DFT results

Ca2Ni4P3Zn (P-4m2) by LDA -> average DOS within approximately ±0.4 eV of the Fermi level 0.540 states/eV per atom
AgCl6FrKSc (F-43m) by MS1 -> harmonic mean of the directional hole effective masses 1.038 mₑ
ZrTi3Co4Ni4Zn4 (I222) by SevenNet-0 (machine-learned potential) (remark: doubtful: it relaxed to a cell whose proportions differ from the given one's by over 8%) -> polycrystalline shear wave velocity 1.847 km s⁻¹, θ_D from elastic constants 266.6 K
La3YO6 (R-3), N substituting for O (site 1 of 2), 1 in 24 by HSE06 -> calculated largest eigenvalue gap in the neighborhood of the Fermi level 2.352 eV, calculated energy gap between occupied and unoccupied states 2.352 eV, total magnetization of the cell 1 Bohr magnetons, largest local spin magnetic moment μ_spin 0.765 Bohr magnetons